First-principles data

## Ag2ZnIn2S5(010) surface [Cm, monoclinic], 4.0 Å slab
DFT-r2SCAN results
electron affinity χ: 3.9 eV